DFT results

Compound; System; Method; Remark; Ga 2p chemical shift in binding energy, referenced to the average of all Ga sites in the defect-free film [eV]
non-crystalline InGaZnO4 formed by cooling at 270 kelvin per picosecond; "Ga atom (with a share of the trapped electrons; neighbours O at 1.92, 1.93, 1.93 and 1.98 Å; nearest metal Ga at 2.78 Å; 1.87 Å from the defect) at an O vacancy (charge 0; the missing O was bonded to 1 In, 1 Ga and 2 Zn; nearest metals Zn at 1.8 Å, Ga at 1.9 Å, In at 2.0 Å, Zn at 2.5 Å and Zn at 3.7 Å)"; HSE06 ΔSCF on r²SCAN geometries; "not checked against measurements; a learned potential made the glass"; -0.43